{"compound": "Rh(111) (clean surface)", "system": "surface Rh atom (bonded to 9 Rh, and to In of the adsorbate; level with the adsorbate-free surface's top heavy atom; one of 3 alike) beside reacted InCl3 (split into ClIn (on Rh) and 2 × Cl (on Rh)), coverage = 1.01/nm2", "method": "PBEsol ΔSCF on r²SCAN+rVV10 geometries", "remark": "its lab check passed, but had no case like this; other products may be lower", "rhodium 3d5/2 electron binding energy below the Fermi level after calibration against a single experimental peak [eV]": 306.81, "XPS chemical shift of Rh 3d5/2 from the substrate component [eV]": -0.40}